Calculated properties

Task: estimate the optB88-vdW result for Te$_{\mathrm{Br}}$ (site 3 of 3) in Br3 Cl1 H2 Sc2 [No. 156] (1 in 12) (remark: doubtful: it includes the strain energy of another functional's geometry).
Answer: substitution energy E$_{sub}$ 3.1 eV